With HSE06, we obtain for Ga2Al8P4Sb5As (C2, monoclinic) a mixing enthalpy with respect to Imm2 GaAl4P2As3 and Imm2 GaAl4P2Sb3 of 10.71 meV atom⁻¹.